DFT-r2SCAN gives Ge:Te (Fd-3m, [Te] = 2.0×10²⁰ cm⁻³, 0.463% of Ge sites) (periodic array of neutral dopants, at the undoped r2SCAN lattice, site symmetry -43m) (remark: not checked against measurements) an average bond length around Te of 2.743 Å, a displacement of the Te atom from its ideal lattice site of 0.00 Å, a total magnetization per dopant atom of 0.35 Bohr magnetons and a mean radius R1 of the replaced atom's first coordination shell in the dopant-free host of 2.458 Å.